[r²SCAN+U] HfV2O6 (space group Pbcn): bulk elastic modulus = 185 GPa
[PBEsol+DMFT at 600 K] Co2F9K3Mg (space group P4/mmm): proportion of states on the magnetic ions at that gap's poorer edge = 97 %
[r2SCAN meta-GGA] Bi5Fe2O12 (space group C2/m): density ρ = 8.61 g/cm3, energy relative to the most stable decomposition products = 43 meV atom⁻¹, cohesive energy = 4.15 eV per atom, N(EF) = 0.20 per eV per atom
[r2SCAN meta-GGA] S2Zr9 (space group I4_1/amd), (1 0 0) face: surface formation energy = 1.7 J m⁻²